Q: What does r2SCAN+rVV10 give for monoclinic P21/c Hf0.5Zr0.5O2 with uncompensated V_O on 1.56% of the O sites (epitaxial constraint: polar phase (111), biaxial strain -2%, orientation of lowest energy for this phase, 1 SQS, Hf16Zr16O63) (remark: the monoclinic phase is strongly distorted)?
A: The mean Z* of Hf is 5.24 e, the mean Z* of Zr is 5.15 e and the mean Z* of O is -2.64 e.

Q: What does r2SCAN+rVV10 give for m-phase Hf0.5Zr0.5O2 with P21/c symmetry (zero pressure, one Hf16Zr16O64 SQS)?
A: The mean Z* of Hf is 5.18 e, the mean Z* of Zr is 5.26 e and the mean Z* of O is -2.61 e.

Q: What does r2SCAN+rVV10 give for monoclinic (P21/c) HfO2 (clamped to the polar phase's (001) plane at 0% biaxial strain, in its own lowest orientation)?
A: The mean Z* of Hf is 5.14 e and the mean Z* of O is -2.57 e.